{"formula": "C15H12N2O3", "sg": "P21", "xc": "HSE06", "computed least direct gap [eV]": 4.49, "computed band gap with spin-orbit coupling [eV]": 4.49}